Simulation summary

formula & space group & system & theory & result \\
\hline
BaAgAs & P63/mmc & (11-20) surface, 9.0 Å film & r2SCAN & mean nearest-neighbour distance 2.801 angstrom; slab thickness d between the centres of the outermost atoms 6.881 angstrom; minimum atomic pair distance r$_{min}$ 2.528 angstrom \\
trigonal Ga$_3$SbAs$_2$(11-20) & P3m1 & 4.2 Å film & PBE & mean nearest-neighbour distance 2.482 angstrom; slab thickness d between the centres of the outermost atoms 2.976 angstrom; minimum atomic pair distance r$_{min}$ 2.444 angstrom \\
monoclinic TiNbGeSi$_3$(1 0 0) & C2 & 8.4 Å film & r2SCAN & mean nearest-neighbour distance 2.543 angstrom; slab thickness d between the centres of the outermost atoms 6.903 angstrom; minimum atomic pair distance r$_{min}$ 2.477 angstrom \\
monoclinic LiLa$_2$TaO$_6$(0 1 0) & P2$_1$/c & 11.5 Å film & PBEsol & mean nearest-neighbour distance 2.034 angstrom; slab thickness d between the centres of the outermost atoms 10.64 angstrom; minimum atomic pair distance r$_{min}$ 1.857 angstrom \\
wurtzite AlN(11-20) & P6$_3$mc & 9.4 Å film & PBE & mean nearest-neighbour distance 1.854 angstrom; slab thickness d between the centres of the outermost atoms 7.809 angstrom; minimum atomic pair distance r$_{min}$ 1.797 angstrom \\
monoclinic In$_2$Ga$_4$SeS$_5$ & Cm & 2D sheet, 2 layers & r²SCAN+D3(BJ) & mean nearest-neighbour distance 2.389 angstrom; thickness between the outermost atoms 13.16 angstrom; mean layer spacing 8.015 angstrom \\
orthorhombic ordered Hg$_{0.5}$Zn$_{0.5}$O(1 1 0) & Cmmm & 18.3 Å film & PBE & mean nearest-neighbour distance 2.044 angstrom; slab thickness d between the centres of the outermost atoms 15.92 angstrom; minimum atomic pair distance r$_{min}$ 1.963 angstrom \\
orthorhombic Nb$_2$O$_5$(0 1 0) & Pmmn & 6.4 Å film & PBEsol & mean nearest-neighbour distance 1.872 angstrom; slab thickness d between the centres of the outermost atoms 4.576 angstrom; minimum atomic pair distance r$_{min}$ 1.825 angstrom \\
gamma-CuCl(1 1 0) & - & 5.6 Å film & PBEsol & mean nearest-neighbour distance 2.254 angstrom; slab thickness d between the centres of the outermost atoms 4.284 angstrom; minimum atomic pair distance r$_{min}$ 2.233 angstrom \\
monoclinic Ni$_3$In$_2$Bi$_2$(0 0 1) & C2/m & 10.5 Å film & PBE & mean nearest-neighbour distance 2.615 angstrom; slab thickness d between the centres of the outermost atoms 8.219 angstrom; minimum atomic pair distance r$_{min}$ 2.590 angstrom \\
Hf$_4$S$_4$Te$_3$Se & - & 2D sheet & PBEsol & mean nearest-neighbour distance 2.615 angstrom; thickness between the outermost atoms 3.253 angstrom; a-axis lattice constant 7.403 angstrom; mean bond length at the Te site for 3-fold coordination 2.879 angstrom; mean bond length at the Se site for 3-fold coordination 2.655 angstrom \\
C49 TiSi2 & Cmcm & (001) surface, 3.6 Å film & PBE & mean nearest-neighbour distance 2.452 angstrom; slab thickness d between the centres of the outermost atoms 2.023 angstrom; minimum atomic pair distance r$_{min}$ 2.366 angstrom \\
orthorhombic Ga$_2$AlN$_3$(0 1 0) & Imm2 & 9.5 Å film & PBEsol & mean nearest-neighbour distance 1.882 angstrom; slab thickness d between the centres of the outermost atoms 7.840 angstrom; minimum atomic pair distance r$_{min}$ 1.838 angstrom \\
tetragonal ZrNi$_4$As$_2$(0 0 1) & P4$_2$/mnm & 3.7 Å film & PBEsol & mean nearest-neighbour distance 2.374 angstrom; slab thickness d between the centres of the outermost atoms 2.539 angstrom; minimum atomic pair distance r$_{min}$ 2.333 angstrom \\
ZnSiN2 & R3m & (11-20) surface, 9.2 Å film & PBE & mean nearest-neighbour distance 1.771 angstrom; slab thickness d between the centres of the outermost atoms 8.517 angstrom; minimum atomic pair distance r$_{min}$ 1.645 angstrom \\
trigonal GeSe$_2$ & P-3m1 & 2D sheet, 3 layers & PBE+D3(BJ) & mean nearest-neighbour distance 2.572 angstrom; thickness between the outermost atoms 14.96 angstrom; mean layer spacing 5.959 angstrom \\
orthorhombic V$_3$B$_4$(1 0 0) & Immm & 5.9 Å film & PBEsol & mean nearest-neighbour distance 1.930 angstrom; slab thickness d between the centres of the outermost atoms 4.529 angstrom; minimum atomic pair distance r$_{min}$ 1.715 angstrom \\
rhombohedral AlSb & R-3m & 2D sheet, 3 layers & PBE+D3(BJ) & mean nearest-neighbour distance 2.793 angstrom; thickness between the outermost atoms 24.68 angstrom; mean layer spacing 9.274 angstrom \\
orthorhombic HfTi$_2$V$_2$N$_5$(0 0 1) & Immm & 7.5 Å film & PBEsol & mean nearest-neighbour distance 1.992 angstrom; slab thickness d between the centres of the outermost atoms 6.046 angstrom; minimum atomic pair distance r$_{min}$ 1.960 angstrom \\
Co & - & film with its surfaces parallel to the (111) planes, about 8 Å thick, with Ru for the outermost Co & PBE & mean nearest-neighbour distance 2.495 angstrom; thickness between the outermost atoms 6.266 angstrom; nearest-neighbour distance from a substitution site to the rest of the slab 2.555 angstrom \\
monoclinic TaSnS$_3$Se & Pm & 2D sheet, 2 layers & PBE+D3(BJ) & mean nearest-neighbour distance 2.493 angstrom; thickness between the outermost atoms 8.803 angstrom; mean layer spacing 5.791 angstrom \\
trigonal CaAl$_2$Ge$_2$(11-20) & P-3m1 & 4.2 Å film & PBE & mean nearest-neighbour distance 2.637 angstrom; slab thickness d between the centres of the outermost atoms 2.586 angstrom; minimum atomic pair distance r$_{min}$ 2.540 angstrom \\
hexagonal NbS(11-20) & P-6m2 & 4.9 Å film & r2SCAN & mean nearest-neighbour distance 2.495 angstrom; slab thickness d between the centres of the outermost atoms 3.766 angstrom; minimum atomic pair distance r$_{min}$ 2.468 angstrom \\
trigonal ordered In$_{0.5}$Al$_{0.5}$Sb(11-20) & P3m1 & 8.9 Å film & PBEsol & mean nearest-neighbour distance 2.697 angstrom; slab thickness d between the centres of the outermost atoms 7.527 angstrom; minimum atomic pair distance r$_{min}$ 2.641 angstrom \\